Calculated properties

According to r2SCAN+rVV10, a full inhibitor layer of pyrrole (bound by pyrrole → C4H4N* + ½ H2) on pristine Cu(111) (supercell area 1.48 nm², surface density 4.0 molecules per nm²) (remark: the full layer is unfavourable at 200 °C and 100 Pa) has a mean d(C-Cu) of the bonds to the surface of 2.24 angstrom, a mean d(N-Cu) of the bonds to the surface of 2.02 angstrom, a mean net Bader charge of the largest adsorbed fragment per molecule of -0.50 e and a Δμ per cell vs. the uninhibited surface (positive for positive end outward) of 0.38 e Å.